ZnTi₃ (space group Pm3̄n, No. 223) by DFT (r2SCAN) → E_f -0.12 eV atom⁻¹